Relaxed structures from a DFT study of Zn on Al's site at the Al core of the 30° Shockley partial in AlAs (F-43m)

They can include metastable forms and reference structures, such as a clean host or a free molecule. Learned potentials proposed many of the starting structures, and made any amorphous part.

The defect in the dipole's cell (Al287As288Zn, charge -1), relaxed in r2SCAN:
576
Lattice="21.4726 -19.6914 0.9582 20.3661 19.6914 -0.876 0 0 16.0645" pbc="T T T"
As 12.51 9.403 -0.375
Al 14.843 10.221 -0.258
Al 28.775 10.245 -0.309
As 17.216 6.134 -0.206
As 24.19 6.135 -0.166
Al 19.538 6.949 -0.169
Al 26.497 6.961 -0.215
As 19.514 9.409 -0.187
As 26.469 9.411 -0.226
Al 21.835 10.228 -0.177
As 14.868 12.69 -0.239
Al 17.202 13.505 -0.161
Al 24.157 13.51 -0.171
As 21.951 2.857 -0.084
Al 24.254 3.68 -0.1
As 21.839 12.685 -0.146
As 17.257 15.967 -0.081
As 24.182 15.965 -0.095
Al 15.216 0.395 0.014
Al 22.094 0.402 0.039
Al 19.59 16.803 -0.049
Al 26.89 -2.877 0.244
Al 13.014 -2.919 0.258
As 29.336 -6.966 0.392
As 31.682 -3.616 0.394
Al 10.755 -6.304 0.461
Al 31.664 -6.103 0.485
As 10.78 -3.901 0.467
As 8.408 -7.009 0.599
Al 6.127 -2.883 0.729
Al 34.037 -2.821 0.81
As 6.176 -0.422 0.933
Al 3.928 0.429 0.977
As 41.206 -0.423 1.05
Al 38.922 0.416 1.096
As 34.186 -0.365 1.164
As 4.234 2.88 1.213
Al 6.612 3.645 1.299
As 6.657 6.12 1.385
Al 34.537 3.754 1.466
As 34.585 6.2 1.516
As 32.226 3.029 1.64
Al 9.003 6.91 1.551
Al 11.343 10.249 1.611
As 11.441 2.798 1.656
As 13.706 6.126 1.706
Al 29.947 7.027 1.674
As 29.94 9.462 1.685
As 9.602 -0.633 1.774
Al 13.76 3.659 1.777
As 20.712 6.136 1.847
As 27.66 6.149 1.788
Al 16.034 6.945 1.787
Al 23.026 6.954 1.842
As 16.021 9.409 1.761
As 22.997 9.41 1.827
Al 18.348 10.225 1.818
Al 25.312 10.232 1.79
As 18.361 12.687 1.847
As 25.308 12.683 1.82
As 18.467 2.862 1.891
As 25.418 2.86 1.916
Al 20.778 3.678 1.911
Al 27.715 3.692 1.854
Al 20.686 13.509 1.87
As 20.728 15.968 1.947
Al 23.05 16.806 1.932
As 30.066 -0.434 1.975
Al 11.804 0.368 2.006
Al 18.634 0.408 2.041
As 16.348 -0.421 2.057
As 23.248 -0.424 2.07
Al 25.542 0.404 2.052
As 18.74 -16.815 2.192
Al 21.061 -15.984 2.164
As 21.137 -13.524 2.243
As 21.08 -3.693 2.19
Al 16.451 -2.875 2.194
Al 23.392 -2.879 2.197
Al 16.528 -12.684 2.304
Al 23.464 -12.707 2.258
As 16.531 -10.232 2.334
As 23.487 -10.245 2.284
Al 18.846 -9.419 2.286
Al 25.818 -9.441 2.334
As 18.824 -6.964 2.272
As 25.808 -6.977 2.304
Al 14.194 -6.168 2.333
Al 21.138 -6.15 2.255
As 14.164 -3.717 2.273
As 28.091 -3.699 2.287
Al 30.409 -2.842 2.327
Al 32.202 0.673 2.291
Al 28.135 -6.16 2.375
Al 9.595 -3.021 2.421
As 30.494 -10.294 2.47
Al 11.907 -9.468 2.454
As 11.908 -7.041 2.469
As 32.836 -6.958 2.52
Al 7.255 -6.185 2.625
Al 35.179 -6.167 2.718
As 7.265 -3.741 2.694
As 35.233 -3.7 2.795
Al 37.589 -2.889 2.896
Al 7.549 0.333 2.896
As 2.773 -0.422 2.953
Al 0.507 0.423 3.002
As 37.8 -0.432 3.097
Al 35.507 0.38 3.161
As 7.831 2.786 3.293
As 35.66 2.856 3.428
Al 33.432 7.021 3.543
Al 10.201 3.567 3.612
As 10.183 6.063 3.585
As 12.513 9.409 3.641
Al 31.142 3.838 3.686
As 31.105 6.268 3.674
Al 12.509 6.927 3.691
Al 28.778 10.262 3.708
As 14.962 2.857 3.823
As 17.218 6.138 3.811
Al 19.539 6.952 3.847
Al 26.499 6.969 3.798
As 19.517 9.411 3.829
As 26.472 9.421 3.79
Al 14.847 10.224 3.758
Al 21.838 10.232 3.838
As 14.871 12.693 3.777
Al 24.163 13.517 3.841
As 21.949 2.859 3.935
As 28.891 2.867 3.851
Al 17.278 3.678 3.879
Al 24.253 3.682 3.915
As 24.192 6.139 3.852
As 21.844 12.69 3.868
Al 17.206 13.506 3.859
As 17.262 15.968 3.944
As 24.2 15.972 3.91
Al 15.155 0.402 4.034
Al 29 0.393 4.022
Al 19.598 16.803 3.974
As 12.879 -0.435 4.083
As 19.784 -0.415 4.074
As 26.703 -0.422 4.082
Al 22.084 0.404 4.064
As 22.21 -16.809 4.16
Al 17.597 -15.989 4.217
Al 24.551 -15.985 4.181
As 17.602 -3.688 4.218
As 24.577 -3.699 4.225
Al 19.906 -2.87 4.187
As 17.669 -13.527 4.294
As 24.624 -13.522 4.264
Al 19.987 -12.704 4.261
Al 26.969 -12.731 4.339
As 20.003 -10.243 4.29
Al 22.324 -9.428 4.29
As 15.349 -6.962 4.346
As 22.309 -6.968 4.27
Al 24.632 -6.158 4.298
Al 17.657 -6.142 4.28
Al 12.98 -2.89 4.262
Al 26.895 -2.874 4.262
As 26.997 -10.257 4.352
Al 15.373 -9.412 4.352
As 29.344 -6.959 4.404
As 31.702 -3.596 4.394
As 13.064 -10.23 4.459
Al 29.332 -9.442 4.454
Al 10.733 -6.201 4.463
Al 31.671 -6.093 4.494
As 10.716 -3.771 4.451
As 8.41 -6.989 4.614
Al 6.149 -2.866 4.736
Al 34.082 -2.864 4.808
As 6.234 -0.408 4.862
Al 3.969 0.422 4.945
Al 32.287 0.676 4.892
As 41.224 -0.424 5.094
Al 38.938 0.414 5.135
As 34.423 -0.447 5.208
As 4.248 2.876 5.215
Al 6.631 3.63 5.294
As 6.664 6.112 5.386
Al 34.574 3.771 5.456
As 34.6 6.212 5.523
Al 9.007 6.912 5.562
Al 11.345 10.25 5.626
As 9.458 -0.552 5.743
As 11.436 2.806 5.683
As 32.289 3.005 5.665
As 13.706 6.13 5.724
Al 29.95 7.038 5.696
As 29.939 9.477 5.709
Al 13.748 3.662 5.8
Al 27.717 3.7 5.839
As 27.663 6.158 5.801
Al 16.033 6.947 5.804
As 16.023 9.411 5.778
As 22.997 9.413 5.844
Al 18.351 10.227 5.835
Al 25.311 10.238 5.806
As 25.307 12.689 5.836
As 18.459 2.863 5.911
As 25.422 2.863 5.929
Al 20.772 3.679 5.928
As 20.709 6.137 5.864
Al 23.023 6.957 5.857
As 18.37 12.689 5.865
Al 20.697 13.513 5.886
Al 23.08 16.811 5.945
As 30.304 -0.356 6.03
As 20.751 15.973 5.965
As 16.292 -0.41 6.083
As 23.257 -0.421 6.088
Al 11.636 0.355 6.057
Al 18.594 0.407 6.06
Al 25.554 0.408 6.071
As 18.747 -16.816 6.207
Al 21.069 -15.985 6.18
As 21.083 -3.69 6.206
Al 16.419 -2.865 6.213
Al 23.396 -2.876 6.213
As 21.142 -13.523 6.26
Al 16.541 -12.675 6.315
Al 23.47 -12.705 6.274
As 16.537 -10.225 6.348
As 23.495 -10.241 6.3
Al 18.851 -9.413 6.302
Al 25.826 -9.431 6.346
As 18.826 -6.959 6.287
As 25.823 -6.964 6.317
Al 21.141 -6.146 6.271
As 14.121 -3.687 6.294
As 28.127 -3.673 6.296
Al 30.45 -2.803 6.331
Al 14.173 -6.138 6.352
Al 28.153 -6.143 6.387
Al 9.544 -2.852 6.439
As 30.496 -10.292 6.483
Al 11.889 -9.405 6.472
As 11.866 -6.958 6.491
As 32.837 -6.955 6.534
Al 7.251 -6.17 6.638
Al 35.183 -6.18 6.741
As 7.263 -3.735 6.705
As 35.239 -3.715 6.823
Al 37.592 -2.891 6.921
Al 7.545 0.372 6.872
As 2.857 -0.416 6.969
Al 0.57 0.418 7.026
As 37.807 -0.432 7.145
Al 35.543 0.448 7.19
As 7.809 2.82 7.319
As 35.684 2.897 7.441
Al 33.436 7.024 7.543
Al 10.181 3.582 7.622
As 10.179 6.074 7.604
Al 31.121 3.79 7.661
As 31.12 6.229 7.68
Al 12.507 6.928 7.709
As 12.514 9.411 7.658
Al 28.777 10.28 7.726
As 14.948 2.857 7.844
As 17.213 6.136 7.829
Al 26.497 6.973 7.811
As 19.517 9.412 7.847
As 26.473 9.427 7.806
Al 14.849 10.221 7.777
As 14.876 12.688 7.799
As 21.948 2.86 7.948
As 28.867 2.895 7.864
Al 17.267 3.675 7.899
Al 24.252 3.687 7.926
As 24.191 6.143 7.867
Al 19.535 6.952 7.865
Al 21.838 10.235 7.855
As 21.85 12.694 7.887
Al 17.211 13.504 7.876
Al 24.17 13.523 7.86
As 24.214 15.98 7.936
Al 29.056 0.45 7.987
As 17.273 15.967 7.961
Al 19.611 16.802 7.989
As 12.784 -0.419 8.134
As 19.778 -0.415 8.076
As 26.766 -0.414 8.082
Al 15.085 0.402 8.071
Al 22.079 0.405 8.072
As 22.225 -16.81 8.174
Al 17.63 -15.976 8.236
Al 24.566 -15.991 8.188
As 17.594 -3.687 8.224
As 24.595 -3.69 8.237
Al 19.9 -2.87 8.197
As 17.679 -13.517 8.309
As 24.632 -13.527 8.278
Al 19.997 -12.698 8.277
Al 26.974 -12.729 8.341
As 20.011 -10.238 8.304
Al 22.332 -9.423 8.305
As 22.318 -6.963 8.284
Al 24.642 -6.152 8.311
Al 17.653 -6.142 8.29
Al 12.935 -2.866 8.298
Al 26.918 -2.871 8.272
As 26.998 -10.255 8.362
Al 15.371 -9.409 8.361
As 15.343 -6.959 8.35
As 29.342 -6.96 8.42
As 31.688 -3.611 8.413
As 13.057 -10.223 8.455
Al 29.333 -9.443 8.469
Al 10.693 -6.102 8.503
Al 31.67 -6.108 8.513
As 10.633 -3.646 8.509
As 8.4 -6.97 8.634
Al 6.174 -2.877 8.754
Al 34.053 -2.896 8.82
As 6.355 -0.419 8.892
Al 4.061 0.414 8.977
As 41.253 -0.426 9.104
As 34.327 -0.429 9.152
Al 38.971 0.419 9.156
As 4.253 2.876 9.234
Al 6.613 3.673 9.305
As 6.659 6.143 9.402
Al 34.604 3.776 9.479
As 34.594 6.213 9.531
Al 32.266 0.67 9.612
Al 9.006 6.92 9.581
Al 11.345 10.25 9.644
As 11.403 2.792 9.698
As 32.275 3.049 9.691
As 13.697 6.118 9.743
Al 29.953 7.027 9.698
As 29.94 9.468 9.712
Al 13.728 3.645 9.819
As 27.662 6.16 9.814
Al 16.026 6.941 9.823
As 16.019 9.407 9.798
Al 25.311 10.239 9.823
As 18.457 2.861 9.924
As 25.416 2.862 9.94
Al 20.77 3.679 9.942
Al 27.704 3.707 9.872
As 20.708 6.136 9.879
Al 23.022 6.958 9.873
As 22.997 9.414 9.86
Al 18.348 10.225 9.852
As 18.368 12.688 9.884
As 25.31 12.691 9.857
Al 20.695 13.513 9.904
As 20.75 15.973 9.986
Al 23.08 16.813 9.966
As 16.299 -0.417 10.079
As 23.271 -0.42 10.084
As 30.189 -0.406 10.093
Al 18.595 0.405 10.061
Al 25.571 0.408 10.068
As 18.76 -16.811 10.23
Al 21.083 -15.985 10.197
As 21.086 -3.69 10.212
Al 16.415 -2.87 10.222
Al 23.401 -2.876 10.223
Al 11.592 0.35 10.164
As 21.148 -13.523 10.276
Al 16.543 -12.677 10.33
Al 23.475 -12.706 10.288
As 23.497 -10.243 10.315
Al 18.852 -9.415 10.313
As 18.828 -6.961 10.294
As 25.821 -6.968 10.334
Al 21.142 -6.147 10.282
As 14.117 -3.696 10.298
As 28.12 -3.68 10.32
As 16.537 -10.228 10.356
Al 25.827 -9.435 10.361
Al 28.151 -6.151 10.407
Al 14.173 -6.145 10.362
Al 30.459 -2.868 10.381
As 30.496 -10.286 10.502
Al 11.888 -9.408 10.47
As 11.864 -6.961 10.48
As 32.836 -6.956 10.554
Al 9.56 -2.845 10.627
Al 7.254 -6.166 10.667
As 7.269 -3.727 10.746
Al 35.181 -6.173 10.754
As 35.23 -3.706 10.837
Al 37.586 -2.892 10.929
As 2.872 -0.413 10.976
Al 0.576 0.415 11.041
Al 7.489 0.402 10.959
As 37.773 -0.427 11.125
Al 35.501 0.445 11.222
As 9.646 -0.525 11.268
As 7.768 2.854 11.328
As 35.672 2.898 11.471
Al 10.153 3.569 11.636
As 10.172 6.066 11.622
Al 33.436 7.014 11.56
Al 31.099 3.808 11.747
As 31.112 6.239 11.69
Al 12.5 6.922 11.726
As 12.511 9.406 11.676
Al 28.778 10.257 11.739
As 17.213 6.133 11.845
Al 26.495 6.97 11.828
As 26.47 9.421 11.82
Al 14.843 10.225 11.794
As 14.866 12.697 11.818
As 14.953 2.842 11.858
As 28.851 2.885 11.884
Al 17.268 3.673 11.914
Al 24.248 3.684 11.941
As 24.189 6.139 11.88
Al 19.535 6.949 11.881
As 19.515 9.409 11.863
Al 21.836 10.23 11.871
As 21.845 12.689 11.904
Al 17.202 13.509 11.891
Al 24.164 13.517 11.879
As 21.947 2.858 11.958
As 17.256 15.973 11.978
As 24.202 15.974 11.959
Al 19.596 16.805 12.002
As 19.791 -0.418 12.073
As 26.726 -0.423 12.099
Al 15.167 0.388 12.103
Al 22.087 0.402 12.07
Al 29.007 0.44 12.105
As 22.225 -16.813 12.197
Al 24.565 -15.993 12.207
As 17.603 -3.694 12.227
Al 19.907 -2.873 12.205
As 12.895 -0.443 12.169
Al 17.622 -15.978 12.254
As 17.675 -13.518 12.326
As 24.63 -13.529 12.295
Al 19.994 -12.7 12.291
As 20.007 -10.24 12.318
Al 22.329 -9.426 12.319
As 22.312 -6.966 12.298
Al 24.636 -6.158 12.328
Al 17.658 -6.147 12.299
As 24.584 -3.697 12.251
Al 12.977 -2.891 12.329
Al 26.905 -2.878 12.298
Al 26.969 -12.723 12.363
As 26.994 -10.253 12.383
As 13.061 -10.238 12.449
Al 15.373 -9.418 12.372
As 15.35 -6.97 12.354
As 29.339 -6.962 12.441
Al 29.33 -9.443 12.488
Al 10.731 -6.204 12.541
Al 31.668 -6.108 12.535
As 31.694 -3.616 12.453
As 10.708 -3.777 12.575
As 8.408 -6.995 12.651
Al 6.154 -2.874 12.778
Al 34.062 -2.854 12.843
As 6.274 -0.412 12.946
Al 4.001 0.419 13.024
As 34.286 -0.416 13.15
As 41.211 -0.42 13.104
Al 38.913 0.413 13.169
As 4.238 2.879 13.261
Al 6.598 3.677 13.329
As 6.653 6.144 13.427
Al 34.557 3.784 13.508
As 34.595 6.221 13.551
Al 9.002 6.917 13.597
Zn 32.231 0.665 13.673
As 11.386 2.756 13.708
As 32.265 3.038 13.706
Al 29.95 7.017 13.723
As 29.941 9.454 13.729
Al 11.343 10.249 13.661
Al 13.724 3.621 13.83
As 13.69 6.099 13.757
As 27.656 6.158 13.83
Al 16.02 6.931 13.837
As 16.015 9.399 13.81
Al 25.308 10.226 13.84
As 18.47 2.86 13.937
Al 27.691 3.706 13.894
As 20.711 6.135 13.895
Al 23.025 6.952 13.889
As 22.994 9.407 13.876
Al 18.343 10.22 13.867
As 18.362 12.683 13.896
As 25.3 12.675 13.873
Al 20.687 13.508 13.918
As 25.404 2.858 13.955
Al 20.779 3.678 13.958
As 20.734 15.968 13.996
Al 23.058 16.809 13.981
As 16.377 -0.428 14.096
As 23.241 -0.426 14.098
As 30.171 -0.418 14.109
Al 11.601 0.311 14.141
Al 18.652 0.407 14.08
Al 25.533 0.402 14.084
As 18.744 -16.817 14.248
Al 21.069 -15.988 14.214
As 21.08 -3.693 14.227
Al 16.453 -2.883 14.239
Al 23.392 -2.881 14.239
As 21.139 -13.527 14.292
Al 16.539 -12.675 14.348
Al 23.468 -12.71 14.304
As 23.489 -10.247 14.332
Al 18.849 -9.415 14.33
As 18.825 -6.962 14.311
Al 21.139 -6.149 14.298
As 14.166 -3.728 14.313
As 28.101 -3.697 14.339
As 16.535 -10.226 14.373
Al 25.82 -9.442 14.382
As 25.81 -6.977 14.353
Al 14.198 -6.175 14.378
Al 28.138 -6.161 14.426
Al 30.423 -2.844 14.395
As 30.494 -10.289 14.519
Al 11.908 -9.476 14.487
As 11.911 -7.051 14.496
As 32.834 -6.959 14.573
Al 9.563 -3.024 14.638
Al 7.246 -6.201 14.678
Al 35.172 -6.159 14.777
As 7.239 -3.762 14.761
As 35.212 -3.689 14.868
Al 37.567 -2.881 14.949
As 2.811 -0.418 14.998
Al 0.532 0.419 15.046
Al 7.347 0.404 15.025
As 37.714 -0.416 15.157
Al 35.411 0.436 15.228
As 9.536 -0.626 15.256
As 7.773 2.837 15.347
As 35.649 2.89 15.486
As 10.172 6.06 15.636
Al 33.431 6.998 15.588
Al 10.169 3.565 15.654
Al 31.098 3.796 15.715
As 31.104 6.234 15.718
Al 12.502 6.92 15.739
As 14.966 2.846 15.867
As 28.843 2.883 15.892
Al 17.28 3.675 15.925
Al 28.954 0.429 16.034
As 12.965 -0.465 16.098
As 19.801 -0.419 16.112
As 26.677 -0.425 16.11
As 22.213 -16.812 16.213
Al 24.552 -15.987 16.23
Al 19.915 -2.874 16.229
Al 17.597 -15.984 16.27
As 17.666 -13.522 16.344
As 24.624 -13.525 16.314
Al 19.985 -12.703 16.308
As 20 -10.243 16.336
Al 22.322 -9.429 16.337
As 22.305 -6.969 16.316
Al 17.663 -6.151 16.323
Al 24.628 -6.161 16.345
As 17.614 -3.698 16.257
As 24.572 -3.701 16.27
Al 26.966 -12.731 16.391
As 26.993 -10.259 16.404
Al 15.374 -9.426 16.396
As 15.358 -6.978 16.385
As 13.067 -10.256 16.489
Al 29.328 -9.446 16.505
